DFT results

| Formula | Symmetry | System | Method | Remark | Result |
|---|---|---|---|---|---|
| zircon-type ZrSiO4 | - | platinum diffusing interstitially, path: the lowest for long-range travel along one line, charge 0 | r2SCAN | a rival form or path lies close; not checked against measurements | E_m(ΔV/V_0 = -1.5%, hydrostatic strain) 0.803 eV; E_m(ΔV/V_0 = +1.5%, hydrostatic strain) 0.712 eV; E_m at -2% biaxial (001) in-plane strain 0.876 eV; E_m at +2% biaxial (001) in-plane strain 0.605 eV; diffusion barrier for the most favourable orientation under uniaxial [100] loading, strain -1% 0.834 eV; diffusion barrier for the most favourable orientation under uniaxial [100] loading, strain +1% 0.750 eV |
| cubic Sc2O3 | Ia-3 | Zn migration by the vacancy mechanism, path: the lowest for long-range travel, on Sc's site, paired with a vacancy of Sc, charge -4 | r2SCAN | the pair may not be bound; a rival form or path lies close; not checked against measurements | E_m(ΔV/V_0 = -1.5%, hydrostatic strain) 2.346 eV; E_m(ΔV/V_0 = +1.5%, hydrostatic strain) 2.305 eV; lowest migration barrier over all orientations under -2% biaxial strain in the (001) plane 2.151 eV; lowest migration barrier over all orientations under +2% biaxial strain in the (001) plane 2.077 eV; diffusion barrier for the most favourable orientation under uniaxial [110] loading, strain -1% 2.298 eV; diffusion barrier for the most favourable orientation under uniaxial [110] loading, strain +1% 2.272 eV |
| disilicon dinitride oxide (Si2N2O) | Cmc21 | cobalt diffusing interstitially, path: the lowest for long-range travel along one line, charge +1 | r2SCAN | a rival form or path lies close; the supercell may bias an open shell's anisotropy; a doubtful electronic state; not checked against measurements | E_m(ΔV/V_0 = -1.5%, hydrostatic strain) 0.405 eV; E_m(ΔV/V_0 = +1.5%, hydrostatic strain) 0.232 eV; E_m at +2% biaxial (001) in-plane strain 0.144 eV; migration barrier E_m, uniaxially stressed along [100] to -1% strain 0.314 eV; migration barrier E_m, uniaxially stressed along [100] to +1% strain 0.291 eV |
| rhombohedral lanthanum aluminate | R-3c | diffusion of the Cl_O-V_O complex, path: the lowest for long-range travel, charge +3 | r2SCAN | rough, as the host's stress is far from linear; the pair may not be bound; a rival form or path lies close; an unconfirmed saddle; not checked against measurements | E_m(ΔV/V_0 = -1.5%, hydrostatic strain) 1.096 eV; E_m(ΔV/V_0 = +1.5%, hydrostatic strain) 1.009 eV; E_m at +2% biaxial (001) in-plane strain 0.865 eV; diffusion barrier for the most favourable orientation under uniaxial [100] loading, strain -1% 1.125 eV |